Calculated properties

## rhombohedral Rb4KH5 (R-3m), neutral V(H) center (site 2 of 3), 40-atom simulation cell
DFT (PBEsol) results
net spin moment of the cell: 1 μB
largest spin moment on one atom: 0.019 μB

## rhombohedral AgTlO2 (R-3m)
MS-PBEl results
density of states within about 0.2 eV of the Fermi level: 0.243 states/eV per atom
mean Fermi velocity: 2.323 10⁵ m/s

## rhombohedral Sc4HfAl2 (R-3m), (0001)-oriented surface, 14.5 Å thin film
MS1 results
remark: doubtful: it includes the strain energy of another functional's geometry
surface energy: 1.21 J/m2

## Sr2CaCu2 (P4/mbm), La substituting for Ca, 1 in 6
PET-MAD-S 1.6 (machine-learned potential) results
substitution energy: 0.24 eV